DFT results

Crystal	Symmetry	Case	Theory	Remark	Result
Co2Ni2GeSi3	Pm	-	PET-OMat-S (machine-learned potential)	doubtful: the cell and its end members may not have kept one structure	alloy formation enthalpy from the Pm parent compounds Ni<sub>4</sub>GeSi<sub>3</sub> and Co<sub>4</sub>GeSi<sub>3</sub> -12.47 meV per atom
In<sub>3</sub>NPAs	#8	-	MACE-MPA-0+D3(BJ) (machine-learned potential)	without LO-TO splitting	highest phonon wavenumber at q = 0 (without LO–TO splitting) 479 cm-1
ordered HgS<sub>0.5</sub>Se<sub>0.5</sub>	#115	neutral Se<sub>S</sub> defect, 32-atom host supercell	r²SCAN	-	average nearest-neighbor outward relaxation at the defect site 0.089 Å; greatest distance moved by any host atom 0.089 Å
CaB<sub>3</sub>C<sub>3</sub>	#160	Y<sub>Ca</sub> defect, substitution level 1/4	GGA-PBEsol	-	unit-cell edge length a 6.944 Å; unit-cell parameter c 5.043 Å; doped-site bond distance d<sub>avg</sub>, averaged over the 12 nearest neighbours 2.725 Å; relative change in volume per atom 1.137 %
(010) Nb<sub>2</sub>Se<sub>3</sub> surface	#11	3.4 Å thin film	GGA-PBE	-	mean NN distance 2.524 Å; vertical distance between the film's topmost and bottommost nuclei 3.237 Å; shortest interatomic distance d<sub>min</sub> 2.488 Å
MoTiS<sub>2</sub>Se<sub>2</sub>	#156	Cl<sub>S</sub> defect (next to 3 Mo), substitution level 1/8	PET-MAD-S 1.6 (machine-learned potential)	doubtful: it includes the strain energy of another functional's geometry	substitution energy E<sub>sub</sub> 0.37 eV
(010) ordered NbAs<sub>0.5</sub>P<sub>0.5</sub> surface	#44	8.5 Å thin film	r²SCAN	-	E<sub>vac</sub> − E<sub>F</sub> 4.64 eV
(010) NbTaVC<sub>3</sub> surface	#44	8.7 Å thin film	PET-OMat-S (machine-learned potential)	-	γ<sub>surf</sub> 1.06 J/m²